Calculated properties

formula & space group & case & method & remark & defect formation enthalpy ΔHf [eV] \\
\hline
Na2O2Pt & Immm, #71 & V(Na)⁰, -1.2% biaxial (001) strain, 35-atom supercell, elemental reference states & PBE & - & 1.69 \\
TiSn2S3Se3 & P3m1 & neutral Se-on-S antisite (site 2 of 3), 36-atom cell, from the pure elements & PBE+D3(BJ) & - & 0.30 \\
CdIn4MgO8 & F-43m, #216 & Mg(In)⁰, supercell size: 28 atoms, reference: pure elements & MACE-MPA-0 (machine-learned potential) & - & -1.31 \\
vacancy-ordered double perovskite Br6Cs2Pt & Fm-3m, #225 & V(Br)⁰, supercell size: 36 atoms, reference: pure elements & SCAN & doubtful: it includes the strain energy of another functional's geometry & 1.62 \\